Task: estimate the scalar-relativistic r2SCAN result for a pair of neutral As and Kr atoms in vacuum (lowest electronic state found, spin-unrestricted).
Answer: mean-square total spin ⟨S²⟩ at a distance of 0.7 Å 0.77, mean-square total spin ⟨S²⟩ at a distance of 0.8 Å 0.76, mean-square total spin ⟨S²⟩ at a distance of 0.9 Å 0.76, mean-square total spin ⟨S²⟩ at a distance of 1 Å 0.76, mean-square total spin ⟨S²⟩ at a distance of 1.1 Å 0.76 and mean-square total spin ⟨S²⟩ at a distance of 1.2 Å 0.76

Q: What does rev-vdW-DF2 give for the reaction Ru(CH2CHCH2)2(cod)(g) + 39/2 O2(g) → Ru(s) + 14 CO2(g) + 11 H2O(g) (cod: 1,5-cyclooctadiene) (remark: this method missed its lab check, putting depositions too far uphill)?
A: The electronic energy of reaction is -81.42 eV, the reaction free energy ΔG(T = 200 °C, p$_{i}$ = 1 bar for each gas) is -84.08 eV, the reaction free energy ΔG(T = 300 °C, p$_{i}$ = 1 bar for each gas) is -84.73 eV and the reaction free energy ΔG(T = 400 °C, p$_{i}$ = 1 bar for each gas) is -85.38 eV.

Q: What does r2SCAN+rVV10 give for the reaction Al-N + NH3 → Al-NH2 + H-N of one molecule with one Al-N bond in amorphous AlN (at one 2.06 Å bond picked for a low transition state, with the attacked Al bonded to 5 N, and the leaving N to 4 Al at angles of 99°, 116° and 137° to the bond) (remark: barely checked against measurements; a learned potential made the glass; other bonds change too; probably about 0.2 eV too low, to judge by coupled cluster on molecules; the search is unsure in glasses with a metal; includes the molecule's move from another atom, where it may react more easily; next to no barrier is left with zero-point energy)?
A: The E$_{act}$ with respect to the molecule's most favorable state next to the bond is 0.04 eV.

Task: estimate the r²SCAN result for Ru in an interstitial position in α-Al$_{2}$O$_{3}$ [R$\bar{3}$c, #167] (net spin 2 μB at charge 0 and 1 μB at charge -1) (remark: the spin is unsure; a lower electronic state was found; one charge is never the lowest (negative U); such values missed their lab check).
Answer: energy released on relaxing charge state 0 from the equilibrium geometry of charge state -1 to its own 2.33 eV